DFT results

Task: estimate the DD-RSH-CAM result for a N monovacancy (V_N) in C₆H₅Cu₂N₅ in #14 (on the 4e position, fractional coordinates 0.36, 0.67, 0.88).
Answer: (0/+) defect level above the top of the valence band 1.13 eV, donor ionization energy (0/+) 3.75 eV, acceptor ionization energy (-/0) 3.61 eV and (-/0) defect level below the bottom of the conduction band 1.28 eV

Task: estimate the r2SCAN+U result for a (101̄1)-oriented surface of CrFeO₃ in #148 (terminated by O over Fe, from the bulk band edges).
Answer: ionization potential (IP) 6.13 eV